Calculated properties

formula, system, theory, remark, result
a-In-Zn-O (cation ratio In:Zn = 2:1), "O atom (bonded to 3 In and 2 Zn; to 2 In and 2 Zn without the defect; 3.51 Å from the defect) at an O vacancy (charge +2; the missing O was bonded to 3 In and 1 Zn; nearest metals In at 2.3 Å, Zn at 2.4 Å, In at 2.7 Å, In at 2.8 Å and In at 3.0 Å)", HSE06 on r2SCAN geometries, "such values missed their lab check; a learned potential made the glass; includes a lasting rearrangement of the glass; the sign means little, as η is near 1", ¹⁷O quadrupole coupling constant (C_Q) 2.90 MHz
amorphous In-Ga-Zn oxide (In:Ga:Zn = 5:1:3), "O atom (bonded to 4 In and 1 Zn at 2.17 to 2.51 Å), defect-free, quenched sample 5", LAK on r2SCAN geometries, "such values missed their lab check; a learned potential made the glass; the sign means little, as η is near 1", ¹⁷O quadrupole coupling constant (C_Q) 1.58 MHz
a-In–Ga–Zn–O with cation ratio In:Ga:Zn = 2:1:3, "O atom (bonded to 1 In and 2 Zn; 2.63 Å from the defect) at interstitial H (charge +1; as a hydroxyl; nearest metals Ga at 2.2 Å, Zn at 2.4 Å, Zn at 2.6 Å, Ga at 2.9 Å and In at 2.9 Å)", LAK on r2SCAN geometries, such values missed their lab check; a learned potential made the glass, ¹⁷O quadrupole coupling constant (C_Q) 4.39 MHz
a-In-Zn-O (cation ratio In:Zn = 1:1), "O atom (bonded to 1 In and 3 Zn; 2.77 Å from the defect) at an O vacancy (charge +2; the missing O was bonded to 1 In and 2 Zn; nearest metals Zn at 2.1 Å, Zn at 2.1 Å, In at 2.5 Å, In at 3.4 Å and Zn at 3.5 Å)", HSE06 on r2SCAN geometries, such values missed their lab check; a learned potential made the glass, ¹⁷O quadrupole coupling constant (C_Q) 2.24 MHz
a-In–Ga–Zn–O with cation ratio In:Ga:Zn = 1:1:2, "O atom (bonded to 1 In, 1 Ga and 2 Zn; 3.74 Å from the defect) at an O vacancy (charge +2; the missing O was bonded to 1 Ga and 3 Zn; nearest metals Zn at 2.1 Å, Zn at 2.3 Å, Ga at 2.9 Å, Zn at 2.9 Å and Zn at 3.4 Å)", r²SCAN, "such values missed their lab check; a learned potential made the glass; the sign means little, as η is near 1", ¹⁷O quadrupole coupling constant (C_Q) -3.01 MHz; electric field gradient asymmetry parameter 0.95
a-In–Ga–Zn–O with cation ratio In:Ga:Zn = 4:1:1, "O atom (bonded to 4 In; to 3 In without the defect; 3.01 Å from the defect) at an O vacancy holding one H (charge +1; as H on metal; the missing O was bonded to 4 In; nearest metals In at 2.1 Å, In at 2.2 Å, In at 2.3 Å, In at 2.8 Å and In at 3.8 Å)", r²SCAN, such values missed their lab check; a learned potential made the glass, ¹⁷O quadrupole coupling constant (C_Q) 2.93 MHz; electric field gradient asymmetry parameter 0.56
a-In–Ga–Zn–O with cation ratio In:Ga:Zn = 1:3:6, "O atom (bonded to 1 Ga and 2 Zn; 3.61 Å from the defect) at an O vacancy holding one H (charge +1; as H on metal; the missing O was bonded to 2 Ga and 1 Zn; nearest metals Ga at 1.8 Å, Ga at 1.8 Å, Zn at 2.6 Å, Zn at 3.2 Å and Ga at 3.4 Å)", r²SCAN, such values missed their lab check; a learned potential made the glass, ¹⁷O quadrupole coupling constant (C_Q) 4.27 MHz; electric field gradient asymmetry parameter 0.12
amorphous In-Ga-Zn oxide (In:Ga:Zn = 10:1:1), "O atom (bonded to 3 In and 1 Ga; 2.72 Å from the defect) at an O vacancy holding one H (charge +1; as H on metal; the missing O was bonded to 3 In and 1 Ga; nearest metals Ga at 1.8 Å, In at 2.2 Å, In at 2.5 Å, In at 2.8 Å and In at 3.6 Å)", LAK on r2SCAN geometries, such values missed their lab check; a learned potential made the glass; the structure isn't a minimum in HSE06, ¹⁷O quadrupole coupling constant (C_Q) -2.41 MHz
amorphous In-Ga-Zn oxide (In:Ga:Zn = 3:1:1), "O atom (bonded to 3 In and 1 Zn; 3.60 Å from the defect) at interstitial H (charge -1; as H on metal; nearest metals In at 1.9 Å, In at 2.2 Å, Ga at 2.8 Å, Zn at 2.9 Å and In at 2.9 Å)", HSE06 on r2SCAN geometries, "such values missed their lab check; a learned potential made the glass; usually not the lowest form at this charge; the sign means little, as η is near 1", ¹⁷O quadrupole coupling constant (C_Q) -2.61 MHz
a-In-Zn-O (cation ratio In:Zn = 1:3), "O atom (bonded to 1 In and 3 Zn; to 1 In and 2 Zn without the defect; 2.68 Å from the defect) at an O vacancy with one H 2.5 Å away (charge -1; as H on metal; the missing O was bonded to 1 In and 3 Zn; the metals nearest to the vacant site are Zn at 1.5 Å, Zn at 1.7 Å, In at 2.1 Å, Zn at 2.1 Å and Zn at 3.1 Å)", HSE06 on r2SCAN geometries, "such values missed their lab check; a learned potential made the glass; it may ionize in a larger cell; metals trap two of the electrons, and in HSE06 such forms are almost never as stable as charge +1; the sign means little, as η is near 1", ¹⁷O quadrupole coupling constant (C_Q) 3.25 MHz
a-In-Ga-O (cation ratio In:Ga = 2:1), "O atom (bonded to 2 In and 1 Ga; 3.48 Å from the defect) at interstitial H (charge +1; as a hydroxyl; nearest metals In at 2.6 Å, In at 2.8 Å, In at 2.8 Å, Ga at 3.3 Å and In at 3.6 Å)", HSE06 on r2SCAN geometries, such values missed their lab check; a learned potential made the glass, ¹⁷O quadrupole coupling constant (C_Q) 5.27 MHz
a-In-Ga-O (cation ratio In:Ga = 1:2), "O atom (bonded to 1 In and 2 Ga; 2.80 Å from the defect) at an O vacancy (charge 0; the missing O was bonded to 2 In and 1 Ga; nearest metals Ga at 1.5 Å, In at 1.8 Å, In at 2.3 Å, Ga at 3.4 Å and Ga at 3.4 Å)", HSE06 on r2SCAN geometries, such values missed their lab check; a learned potential made the glass, ¹⁷O quadrupole coupling constant (C_Q) 6.26 MHz